Computed values

[r²SCAN] Ga1 O1 Sc3(110) [Cmcm, No. 63], 9.5 Å thick film: calculated band gap = 0.00 eV
[LDA] Ir1 Si1 Te1 [P21/c, No. 14]: calculated band gap = 0.98 eV
[PBEsol+DMFT] Y8Co3CuS4 [Cm]: calculated band gap = 0.00 eV
[LDA] Zr2MoGe2 [P4/mbm]: calculated band gap = 0.00 eV
[SOGGA] Ge3 Mo1 Pt2 [Pmc21, No. 26]: calculated band gap = 0.00 eV
[HISS] Al3 Ni2 Pt1(10-10) [P-3m1, No. 164], 3.6 Å thick film: calculated band gap = 0.00 eV
[HSE06] As1 Mg1 P1 Si1(010) [Cc, No. 9], 4.1 Å thick film: calculated band gap = 1.92 eV
[r²SCAN] CaPdCuZn [R3m], (11-20) surface, 6.4 Å film: calculated band gap = 0.00 eV
[HSE06] Mo1 Pt4 [I4/m, No. 87]: calculated band gap = 0.00 eV
[HSE06] ScPd2In2 [P-3m1], (0001) surface, 10.9 Å film: calculated band gap = 0.00 eV
[HSE06+D3] Ni1 P1 Se3 [R-3, No. 148] (remark: not the ground state): calculated band gap = 1.69 eV; vs experiment: Ni1 P1 Se3 (C2/m): optical gap 1.2 eV
[PBEsol] WRu3CoSi5 [P4mm], (110) surface, 4.1 Å film: calculated band gap = 0.00 eV